{"compound": "amorphous HfO2 with 6.7 OH per nm²", "system": "reaction Hf(NMe2)4 → HfC8H24N4(H)* (in which the surface's O-H bond parts, with what it took from the surface in brackets; Hf(NMe2)4 = tetrakis(dimethylamido)hafnium) at a full inhibitor layer of octylphosphonic acid (bound by OctPO3H2 + OH* → PC8H17O3* + H* + H2O; 5.0 per nm²), less one molecule per cell,, 1.19 nm² cell", "method": "HSE06-D3(BJ)//r²SCAN+rVV10", "remark": "not checked against measurements; from a constrained structure, not a true saddle; one patch of a glass that a learned potential made; the reference layer relaxed to a lower form", "transition-state energy referenced to the reactants at infinite separation [eV]": 3.13, "energy barrier with respect to the adsorbed state [eV]": 3.89}